YCo3B2 (P6/mmm, No. 191) | LDA (remark: without LO-TO splitting) | ω_max(Γ): 641 1/cm
I-Cu2WS4 | rVV10 (remark: without LO-TO splitting) | ω_max(Γ): 436 1/cm
ordered BaZnSi0.5Ge0.5 (P-6m2, No. 187) | r2SCAN (remark: without LO-TO splitting) | ω_max(Γ): 249 1/cm
LaTeF (P-6m2, No. 187) | PBEsol (remark: without LO-TO splitting) | ω_max(Γ): 260 1/cm